According to HSE06, Fe substituting for Mn in CdMnBr4 [R-3m] (1 in 4) has a theoretical ε(lowest unoccupied) − ε(highest occupied) of 2.168 eV, a net μ_spin per cell of 19 Bohr magnetons and a largest local spin magnetic moment μ_spin of 4.573 Bohr magnetons.
According to AK13, a Fe atom occupying a Ga lattice site (Fe_Ga) in chalcopyrite CuGaS2 [I-42d, tetragonal] (1 in every 8 substituted) has a theoretical ε(lowest unoccupied) − ε(highest occupied) of 0.205 eV.